Crystal & Symmetry & Theory & Lowest q = 0 optical phonon frequency ν_opt (minus sign if imaginary) [1/cm] \\
\hline
TaPtCuZn & F-43m & hybrid DFT (HSE06) & 118.6 \\